ZrIn3 (space group I4/mmm) by r2SCAN+rVV10 → G-modulus 57 GPa, Young's modulus 142 GPa
NbMo2Re (space group Immm) by DFT-r2SCAN → G-modulus 129 GPa, Young's modulus 335 GPa
NbSbO5 (space group C2/c) by DFT-r2SCAN → G-modulus 101 GPa, Young's modulus 259 GPa
Zr7WN8 (space group Fm-3m) by r2SCAN+rVV10 → G-modulus 160 GPa, Young's modulus 403 GPa
Ba2AlSi (space group Amm2) by DFT-r2SCAN → G-modulus 19 GPa, Young's modulus 46 GPa
MnRhAl2 (space group I4/mmm) by r2SCAN+rVV10 → G-modulus 73 GPa, Young's modulus 188 GPa
KPd2P4 (space group I4/mmm) by DFT-r2SCAN → G-modulus 32 GPa, Young's modulus 87 GPa
BiSb3Te3 (space group R-3m) by r2SCAN+rVV10 → G-modulus 22 GPa, Young's modulus 54 GPa
cadmium diarsenide (CdAs2) (space group I4122) by DFT-r2SCAN → G-modulus 22 GPa, Young's modulus 56 GPa
ordered Mg0.25Cd0.75Te (space group Amm2) by DFT-r2SCAN → G-modulus 14 GPa, Young's modulus 37 GPa
PrY31Ag32 (space group Im-3m) by DFT-r2SCAN → G-modulus 31 GPa, Young's modulus 82 GPa
rock-salt gadolinium nitride by r2SCAN+rVV10 → G-modulus 116 GPa, Young's modulus 282 GPa
Ca8La8Fe8Sn7SbO48 (space group P1) by r2SCAN+U → G-modulus 77 GPa, Young's modulus 200 GPa
ordered TbTe0.25Se0.75 (space group P63/mmc) by r2SCAN+rVV10 → G-modulus 37 GPa, Young's modulus 97 GPa
TmPd5Si (space group P4/mmm) by DFT-r2SCAN → G-modulus 64 GPa, Young's modulus 170 GPa
Ca4AsCl5 (space group C2/m) by DFT-r2SCAN → G-modulus 14 GPa, Young's modulus 36 GPa